| Formula | Case | Functional | Remark | Result |
|---|---|---|---|---|
| fcc Au(111) / bcc Mo(110) junction | listed from the bottom up, matched at 14:15 surface cells, strained by up to 1%, close-packed rows parallel | r2SCAN | this method missed its lab check; an idealized interface | W$_{adh}$, Mo on Au 3.14 J/m^2 |
| bcc Mo(110) / 9 atomic planes of O-terminated monoclinic MoO2(010) / bcc Mo(110) junction | listed from the bottom up, matched at 12:3:12 surface cells, strained by up to 2.8%, each crystal's close-packed rows turned from the last one's by 12° then 12° | r2SCAN | this method missed its lab check; an idealized interface; a layer is distorted or partly rebuilt; a lower structure may exist | interface work of adhesion, MoO$_2$/top Mo 2.55 J/m^2 |
| the bcc W(110) / one sheet of 2H-MoS2 / bcc W(110) junction | listed from the bottom up, matched at 6:5:6 surface cells, strained by up to 1.2%, each crystal's close-packed rows turned from the last one's by 19° then 19°, taking the sheet's zigzag rows | vdW-DF-cx | the same calculation in r2SCAN missed its lab check; an idealized interface | work of adhesion (between the 2H-MoS2 and the upper W) 1.96 J/m² |
| coincidence interface of NiAl(110) with two sheets of graphene | matched at 9:20 surface cells, rotated by 30°, graphene strained by 0.8% and -1.2% | RPBE+D4 | the same calculation in r2SCAN missed its lab check; an idealized interface | W$_{ad}$ 0.43 J/m^2 |
| hcp Ru(0001) / 7 atomic planes of N-terminated rock-salt TiN(111) / CsCl-type RuAl(110) junction | listed from the bottom up, matched at 12:10:6 surface cells, strained by up to 3.8%, each crystal's close-packed rows turned from the last one's by 27° then 21° | r2SCAN | this method missed its lab check; an idealized interface; it has moments that may be an artifact | W$_{ad}$ of the Ru(bottom)/TiN interface 2.73 J/m^2; work of adhesion at the upper TiN/RuAl interface 2.75 J/m^2 |
| the fcc Cu(111) / 4 atomic planes of hcp Ti(0001) / fcc Cu(111) junction | listed from the bottom up, matched at 4:3:4 surface cells, strained by up to 0.4%, each crystal's close-packed rows turned from the last one's by 30° then 30°, the two leads twinned | RPBE | the same calculation in r2SCAN missed its lab check; an idealized interface | work of adhesion W$_{ad}$ at the Ti/upper Cu interface 2.73 J/m^2 |
| CsCl-type NiAl(110) / 4 atomic planes of bcc Mo(110) / CsCl-type NiAl(110) junction | listed from the bottom up, matched at 4:6:4 surface cells, strained by up to 2.5%, each crystal's close-packed rows turned from the last one's by 16° then 16° | PBEsol | the same calculation in r2SCAN missed its lab check; an idealized interface | work of adhesion of the interface between Mo and the upper NiAl 3.92 J/m^2 |
| Ir(111) under a methylated silica monolayer that faces it with 4 hydroxyl groups per Si8O12 cell | a model of a low-k dielectric | RPA | not checked against measurements; an idealized interface; sensitive to the k-points | W$_{ad}$ 0.188 J/m^2 |
| interface of fcc Cu and P63/mmc Al$_3$Ir with Cu(111) ∥ Al$_3$Ir(11$\bar{2}$0) | listed from the bottom up, matched at 21:2 surface cells, strained by up to 2.6%, close-packed rows parallel | RPBE | the same calculation in r2SCAN missed its lab check; an idealized interface | work of adhesion between lower copper and upper Al$_3$Ir 1.98 J/m^2 |
| the N-terminated rock-salt TiN(111) / fcc Al(111) junction | listed from the bottom up, strained by up to 3%, close-packed rows parallel | r2SCAN | this method missed its lab check; an idealized interface | work of adhesion of Al on TiN 4.69 J/m^2 |
| rock-salt TiN(001) / hcp Ru(0001) junction | listed from the bottom up, matched at 11:16 surface cells, strained by up to 1.5%, each crystal's close-packed rows turned from the last one's by 4° | RPBE | the same calculation in r2SCAN missed its lab check; an idealized interface; a lower structure may exist | work of adhesion of Ru on TiN 1.36 J/m^2 |
| bcc Mo(110)/hcp Re(0001) (4 ML)/bcc Mo(110) junction | listed from the bottom up, matched at 14:15:14 surface cells, strained by up to 0.9%, each crystal's close-packed rows turned from the last one's by 11° then 11° | RPBE | the same calculation in r2SCAN missed its lab check; an idealized interface | work of adhesion W$_{ad}$ at the Re/upper Mo interface 4.13 J/m^2 |
| the fcc Ir(111) / fcc Al(111) junction | listed from the bottom up, strained by up to 1.9%, close-packed rows parallel | RPBE | the same calculation in r2SCAN missed its lab check; an idealized interface | W$_{adh}$, Al on Ir 4.35 J/m^2 |
| fcc Cu(111) / 1 atomic plane of hcp Ru(0001) / fcc Cu(111) junction | listed from the bottom up, matched at 13:12:13 surface cells, strained by up to 1.8%, each crystal's close-packed rows turned from the last one's by 16° then 16°, the two leads aligned | r2SCAN | this method missed its lab check; an idealized interface; a layer is distorted or partly rebuilt; it has moments that may be an artifact; a lower structure may exist | work of adhesion W$_{ad}$ at the Ru/upper Cu interface 3.62 J/m^2 |
| B1-TaN(111)/fcc-Al(111) interface with N-terminated TaN | listed from the bottom up, matched at 13:16 surface cells, strained by up to 0.4%, each crystal's close-packed rows turned from the last one's by 14° | RPBE | the same calculation in r2SCAN missed its lab check; an idealized interface | work of adhesion of Al on TaN 0.96 J/m^2 |
| the Al-terminated θ-CuAl2(110) / 7 atomic planes of N-terminated rock-salt TaN(111) / Al-terminated θ-CuAl2(110) junction | listed from the bottom up, matched at 3:7:3 surface cells, strained by up to 2.1%, each crystal's close-packed rows turned from the last one's by 17° then 17° | r2SCAN | this method missed its lab check; an idealized interface | work of adhesion at the upper TaN/CuAl$_2$ interface 0.83 J/m^2 |